DFT results

When TiSi$_5$C$_6$ [R3] is calculated with DFT (r2SCAN), the electron effective mass is 0.66 mₑ.
We ran DFT (r2SCAN) on Cs2TaOBr5 [I4mm] (remark: doubtful) and found that its electron effective mass is 1.38 mₑ.
We ran DFT (r2SCAN) on SrMg$_2$Si$_2$O$_7$ [Imm2] and found that its electron effective mass is 0.42 mₑ.
When Ba$_3$Mg$_2$CdO$_6$ [C2] is calculated with optPBE-vdW, the electron effective mass is 0.46 mₑ.